## C$_{5}$H$_{5}$BO$_{4}$ (space group P2$_{1}$/c)
r2SCAN+D3(BJ) results
shortest B nearest-neighbour distance: 1.354 Å
largest B–ligand distance in the first coordination shell: 1.363 Å